## bare Ir(111), intact adsorbed SiMe3(NHSiMe3), coverage 0.98 per nm²
r²SCAN on r²SCAN+rVV10 geometries results
remark: at best metastable, as a reacted form is lower
surface work function in the presence of the adsorbate: 4.86 eV